Computed values

tetragonal Pt8Nb (I4/mmm) / LDA / density of states within about 0.2 eV of the Fermi energy 0.893 states/eV per atom
Cd4ZnHgSe6 (P1) / r2SCAN / directionally averaged hole effective mass (harmonic mean) 0.197 m_e
orthorhombic HgCl2 (Pnma) / GW (G0W0@PBEsol) / computed minimum direct band gap 5.106 eV; vs measured: band gap = 4.4 eV
monoclinic ordered Ga0.2Al0.8P0.4Sb0.5As0.1 (C2), +2% (001) biaxial strain, out-of-plane dimension fixed / CHGNet 0.3.0 (machine-learned potential) / strain energy per atom 7.072 meV per atom / average of the two in-plane principal stresses (tension taken as positive) 2.171 GPa
cubic ordered Ba0.25Sr0.75O (Pm-3m) / GW (G0W0@r²SCAN) / computed band gap 4.21 eV
monoclinic MoW2ZrSe3S5 (Pm), +1% [100] uniaxial strain, lateral dimensions fixed / optB88-vdW / density of states within about 0.4 eV of the Fermi energy 0.299 states/eV per atom
CoCl3 (C2/m) / rev-vdW-DF2 (remark: doubtful: two programs disagree under rev-vdW-DF2) / computed minimum direct band gap 1.086 eV
rhombohedral CaPS3 (R-3) / rev-vdW-DF2 / mean atomic volume 23.4 Å³/atom
monoclinic WCrN2 (Cm), -1.5% (001) biaxial strain / r2SCAN / density of states within about 0.4 eV of the Fermi energy 0.354 states/eV per atom / max. atomic spin moment m_s 2.831 μB
trigonal In4Cu3Ni5 (P3m1) / CHGNet 0.3.0 (machine-learned potential) / mean atomic volume 14.4 Å³/atom
tetragonal InZnPt2Mg2 (P-4m2), under 2 GPa pressure / WC / density of states within about 0.2 eV of the Fermi energy 0.408 states/eV per atom
orthorhombic SrS3 (Aea2), -1.2% (001) biaxial strain / SevenNet-l3i5 (machine-learned potential) (remark: doubtful: it relaxed to a cell whose proportions differ from the given one's by over 8%) / strain energy per atom 0.938 meV per atom / average of the two in-plane principal stresses (tension taken as positive) -0.469 GPa